We ran r2SCAN+rVV10 on polar orthorhombic (Pca21) ZrO2 with Ca on 3.12% of the cation sites and compensating vacancies on 1.56% of the O sites (clamped to the polar phase's (111) plane at +1% biaxial strain, in its own lowest orientation, one quasi-random Zr31CaO63 cell) and found that its mean Bader charge of Ca is 1.58 e, its mean Bader charge of Zr is 2.69 e and its mean Bader charge of O is -1.35 e.
We ran r2SCAN+rVV10 on calcium-doped Hf0.5Zr0.5O2 in the polar Pca2_1 phase, Ca on 3.12% of cation sites with compensating V_O on 1.56% of O sites (epitaxially strained to the (001) plane of the polar phase at -1% biaxial strain, in its own lowest-energy orientation, single Zr16Hf15CaO63 SQS) and found that its mean Bader charge of Ca is 1.57 e, its mean Bader charge of Hf is 2.73 e, its mean Bader charge of Zr is 2.69 e and its mean Bader charge of O is -1.36 e.